Au(111) on top of Sc$_{2}$O$_{3}$(110); r²SCAN+rVV10 (remark: this method failed a lab check: a work of adhesion's change between two substrates); ideal work of separation (W$_{sep}$) 0.910 J/m^2; work of adhesion (limited to the metal's work of cohesion) 0.914 J/m^2; equilibrium contact angle 105 degrees